DFT results

Q: What does r2SCAN meta-GGA give for Y6Ni2Zn (Immm)?
A: The CIELAB lightness L* is 79, the CIELAB a* is 1, the b* coordinate in CIELAB colour space is 3 and the C*ab is 3.

Q: What does r2SCAN shifted to the HSE06 gap give for orthorhombic yttrium copper oxide Y2Cu2O5 (Pnma)?
A: The zero-frequency electronic refractive index is 2.14, the electronic part of the relative permittivity (εel) is 4.59, the RI at 589 nm is 2.39, the Δn (long-wavelength limit) is 0.140, the birefringence at a wavelength of 589 nm is 0.333 and the direct-transition absorption onset at α = 1 × 10⁴ cm⁻¹ is 2.49 eV.

Q: What does HSE06 hybrid DFT give for monoclinic Sr-Ni-Bi compound SrNi2Bi2 (P21/m)?
A: The calculated electronic band gap is 0.00 eV.

Q: What does r2SCAN meta-GGA give for orthorhombic calcium zirconium nitride CaZr4N6 (Cmcm)?
A: The pressure derivative of the band gap is -12.3 meV/GPa, the calculated band gap volume deformation potential is 2.26 eV, the calculated logarithmic volume derivative of the minimum direct bandgap is 2.42 eV and the modulus of hydrostatic compression is 183 GPa.

Task: estimate the r2SCAN meta-GGA result for cubic hafnium zirconium nitride HfZr3N4 (Pm-3m).
Answer: calculated electronic band gap 0.00 eV

Q: What does r2SCAN meta-GGA give for Ni9SnSb2 (P4/mmm)?
A: The imaginary part of the interband dielectric function at 0.5 eV is 21, the imaginary part of the interband dielectric function at 0.75 eV is 26, the imaginary part of the interband dielectric function at 1 eV is 57, the imaginary part of the interband dielectric function at 1.25 eV is 56, the imaginary part of the interband dielectric function at 1.5 eV is 42 and the imaginary part of the interband dielectric function at 2 eV is 18.

Task: estimate the r2SCAN meta-GGA result for hexagonal Ta4InGeC2 (P-6m2).
Answer: calculated electronic band gap 0.00 eV

Task: estimate the r2SCAN meta-GGA result for rhombohedral Ba-Ni-Sn compound BaNi2Sn (R-3m).
Answer: density of states at the Fermi level 0.75 per eV per atom